Calculated properties

formula & space group & method & result \\
\hline
SrRhAgAs & P4/nmm & DFT-r2SCAN & reflectivity for light of wavelength 450 nm 40 %; reflectivity for light of wavelength 550 nm 47 %; reflectivity for light of wavelength 633 nm 49 %; reflectivity for light of wavelength 650 nm 51 % \\
NaNb$_2$WO$_8$ & P-1 & DFT-HSE06 & calculated lowest direct bandgap 1.12 eV \\
Sr$_3$RhP$_2$ & Pnma & r²SCAN+rVV10 & ΔH$_f$ -1.0 eV atom⁻¹ \\
VPtSe5 & Cmcm, No. 63 & DFT-HSE06 & calculated energy band gap 0.0 eV \\